Computed values

RbPb2PuO6 (R3) by r²SCAN+U → formation energy -1.8 eV per atom
IrGa (No. 198) by r2SCAN → 400–700 nm absorption cross section per volume of a sphere in water in the small-particle limit 14 μm²/μm³, 700–1350 nm absorption cross section per volume of a sphere in water in the small-particle limit 4.4 μm²/μm³
Nb2Ru3Zn (Cmmm) by r2SCAN (remark: metallic, and in good metals electrons carry most of the heat) → ratio of bulk modulus to shear modulus 2.35, longitudinal acoustic velocity 6.03 km s⁻¹, transverse elastic wave velocity vt 3.14 km s⁻¹, average sound velocity 3.52 km s⁻¹, T_Debye 425 K, minimum lattice thermal conductivity 1.1 W/m·K
Ca2Rh3Al9 (No. 63) by r2SCAN → partial DOS of Ca 3d states at EF per eV and Ca atom 0.42, partial DOS of Rh 4d states at EF per eV and Rh atom 0.31, partial DOS of Al 3p states at EF per eV and Al atom 0.29
Mg2PtSi (No. 194) by r2SCAN → CIE L* 75, CIELAB a* -2, CIELAB yellow-blue coordinate b* 3, metric chroma C*ab 3
BaSr2Zn4 (No. 71) by r2SCAN → intensity reflection coefficient at 450 nm 60 %, intensity reflection coefficient at 550 nm 67 %, intensity reflection coefficient at 633 nm 72 %, intensity reflection coefficient at 650 nm 72 %
Ag2InGa2 (No. 12) by r2SCAN → bare plasma frequency ωpl 7.10 eV, rms Fermi velocity ⟨v_F²⟩^(1/2) 11.2 ×10⁵ m/s, ρλ 11.5 ×10⁻¹⁶ Ω m², minimum plasma energy ħω_p 5.94 eV, Drude plasma energy (maximum over directions) 8.12 eV, electrical resistivity times electron mean free path (ρ·λ) for transport along the best axis 8.93 ×10⁻¹⁶ Ω m²
La2Ni4Sb3As (No. 115) by r2SCAN → number of electrons in occupied 4p states per As atom 3.6, band center ε_4p − EF of occupied As states -3.97 eV
MgTiPt (No. 164) by r2SCAN → Bader partial charge averaged over Mg sites 1.54 e, Bader partial charge averaged over Ti sites 1.39 e, Bader partial charge averaged over Pt sites -2.93 e
TiNi3Zn2 (P-3m1) by r2SCAN → formation energy -0.3 eV per atom
Zr3Cu4Si2 (No. 189) by r2SCAN → imaginary dielectric function ε2 (interband only) at 3 eV 14, imaginary dielectric function ε2 (interband only) at 5 eV 10
Ba4PtO6 (No. 167) by r2SCAN → ⟨V_Bader⟩(Ba) 23.7 Å3, ⟨V_Bader⟩(Pt) 12.6 Å3, ⟨V_Bader⟩(O) 14.2 Å3